First-principles data

1. Ni$_{6}$Sb (P4/mmm), Co-on-Ni substitution (Co$_{Ni}$) (site 2 of 3), sublattice concentration 1/24: r2SCAN unit-cell edge length a 3.494 Å, lattice constant c 7.238 Å, mean dopant–neighbour distance over the 12 closest atoms 2.462 Å, relative variation of the volume per atom 0.075 %
2. TaW$_{2}$Mo$_{5}$ (I4/mmm): r2SCAN unit-cell edge length a 6.342 Å, lattice constant c 6.337 Å
3. Sr9In3O2 (P-3), Pb substituting for In (site 1 of 2), 1 in 9: r2SCAN unit-cell edge length a 7.472 Å, lattice constant c 9.164 Å, mean dopant–neighbour distance over the 12 closest atoms 3.717 Å, relative variation of the volume per atom -0.301 %
4. TiWRu$_{3}$Co$_{3}$ (P$\bar{4}$m2), Mg-on-Ti substitution (Mg$_{Ti}$), sublattice concentration 1/4: r2SCAN unit-cell edge length a 3.710 Å, lattice constant c 7.388 Å, mean dopant–neighbour distance over the 12 closest atoms 2.674 Å, relative variation of the volume per atom 0.226 %
5. CdZn$_{3}$Se$_{2}$Te$_{2}$ (Amm2), As-on-Te substitution (As$_{Te}$) (next to 2 Cd and 2 Zn), sublattice concentration 1/8: r2SCAN unit-cell edge length a 4.149 Å, unit-cell edge length b 8.520 Å, lattice constant c 12.06 Å, mean dopant–neighbour distance over the 4 closest atoms 2.487 Å, relative variation of the volume per atom -1.692 %
6. FeGa (R$\bar{3}$m), Al-on-Fe substitution (Al$_{Fe}$) (site 2 of 3), sublattice concentration 1/13: PBEsol unit-cell edge length a 12.28 Å, lattice constant c 7.608 Å, mean dopant–neighbour distance over the 12 closest atoms 2.587 Å, relative variation of the volume per atom 1.149 %
7. TiPt$_{4}$Se$_{5}$Te$_{5}$ (P3m1), Br-on-Te substitution (Br$_{Te}$) (site 2 of 5), sublattice concentration 1/15: r2SCAN+D3(BJ) unit-cell edge length a 3.843 Å, lattice constant c 27.75 Å, mean dopant–neighbour distance over the 3 closest atoms 2.755 Å, relative variation of the volume per atom -0.225 %
8. NbSb13Te21 (R3): r2SCAN+rVV10 unit-cell edge length a 11.31 Å, lattice constant c 30.78 Å
9. Ga4P3As (Pm): r2SCAN unit-cell edge length a 6.745 Å, unit-cell edge length b 3.893 Å, lattice constant c 12.90 Å
10. Zr$_{2}$C (dizirconium carbide) (C2/m), F-on-C substitution (F$_{C}$), sublattice concentration 1/12: r2SCAN unit-cell edge length a 5.777 Å, unit-cell edge length b 3.337 Å, lattice constant c 5.704 Å, mean dopant–neighbour distance over the 6 closest atoms 2.412 Å, relative variation of the volume per atom -0.496 %
11. Mg$_{2}$ZrIr$_{3}$ (P2/m), Ti-on-Zr substitution (Ti$_{Zr}$), sublattice concentration 1/8: r2SCAN unit-cell edge length a 4.467 Å, unit-cell edge length b 6.274 Å, lattice constant c 7.043 Å, mean dopant–neighbour distance over the 14 closest atoms 2.885 Å, relative variation of the volume per atom -0.842 %
12. Ga$_{7}$PSb$_{6}$ (P1): r2SCAN unit-cell edge length a 4.276 Å, unit-cell edge length b 9.522 Å, lattice constant c 10.44 Å
13. magnesium metasilicate post-perovskite, Ti-on-Mg substitution (Ti$_{Mg}$), sublattice concentration 1/10: HSE06 unit-cell edge length a 2.685 Å, unit-cell edge length b 9.165 Å, lattice constant c 6.646 Å, mean dopant–neighbour distance over the 8 closest atoms 2.233 Å, relative variation of the volume per atom 1.101 %
14. stannite-type Cu2HgSnTe4: r2SCAN unit-cell edge length a 6.293 Å, lattice constant c 12.29 Å [lab value: a = 6.191, c = 12.263 Å (stannite, 300 K)]
15. SrYCuSe3 (Cmcm), Pd substituting for Cu, 25% Pd: r2SCAN unit-cell edge length a 4.068 Å, unit-cell edge length b 13.67 Å, lattice constant c 10.60 Å, mean dopant–neighbour distance over the 4 closest atoms 2.583 Å, relative variation of the volume per atom 0.215 %
16. trirutile Ta$_{2}$VO$_{6}$, Ti-on-Ta substitution (Ti$_{Ta}$), sublattice concentration 1/8: r2SCAN (remark: not the ground state) unit-cell edge length a 4.738 Å, lattice constant c 9.088 Å, mean dopant–neighbour distance over the 6 closest atoms 1.989 Å, relative variation of the volume per atom -1.671 %
17. LaPd$_{5}$Ag$_{2}$ (C2/m), Li-on-Pd substitution (Li$_{Pd}$) (next to 4 Ag, 2 La and 6 Pd), sublattice concentration 1/20: r2SCAN unit-cell edge length a 5.959 Å, unit-cell edge length b 5.959 Å, lattice constant c 8.348 Å, mean dopant–neighbour distance over the 12 closest atoms 2.913 Å, relative variation of the volume per atom -0.040 %
18. HfZr$_{5}$N$_{6}$ (P$\bar{6}$m2), Pb-on-Zr substitution (Pb$_{Zr}$) (site 1 of 3), sublattice concentration 1/20: r2SCAN unit-cell edge length a 3.193 Å, lattice constant c 16.55 Å, mean dopant–neighbour distance over the 6 closest atoms 2.481 Å, relative variation of the volume per atom 1.621 %
19. In$_{3}$Ga$_{2}$Al$_{3}$P$_{8}$ (Pm), Tl-on-In substitution (Tl$_{In}$) (site 2 of 3), doped with 16.7% thallium: HSE06 unit-cell edge length a 6.901 Å, unit-cell edge length b 3.984 Å, lattice constant c 13.25 Å, mean dopant–neighbour distance over the 4 closest atoms 2.548 Å, relative variation of the volume per atom 0.338 %
20. Ti$_{5}$Ni$_{7}$ (P$\bar{3}$m1), Cu-on-Ni substitution (Cu$_{Ni}$) (12-fold site), sublattice concentration 1/21: r2SCAN unit-cell edge length a 4.790 Å, lattice constant c 7.728 Å, mean dopant–neighbour distance over the 12 closest atoms 2.619 Å, relative variation of the volume per atom 0.443 %
21. As4Se3 (R-3m), Sn substituting for As (3-fold site), 1 in 16: r2SCAN+D3(BJ) unit-cell edge length a 3.794 Å, lattice constant c 38.63 Å, mean dopant–neighbour distance over the 3 closest atoms 2.677 Å, relative variation of the volume per atom 0.433 %
22. Pb$_{5}$SnS$_{4}$Se$_{2}$ (Pm): r2SCAN unit-cell edge length a 6.017 Å, unit-cell edge length b 6.042 Å, lattice constant c 9.578 Å
23. hexagonal bismuth(III) phosphate (P3$_{1}$21): r2SCAN unit-cell edge length a 7.003 Å, lattice constant c 6.473 Å [lab value: a = 6.97, c = 6.47 Å (hexagonal)]
24. Sb$_{2}$S$_{2}$Se (R3m), As-on-Se substitution (As$_{Se}$), sublattice concentration 1/7: r2SCAN+D3(BJ) unit-cell edge length a 3.928 Å, lattice constant c 28.23 Å, mean dopant–neighbour distance over the 3 closest atoms 2.703 Å, relative variation of the volume per atom 0.318 %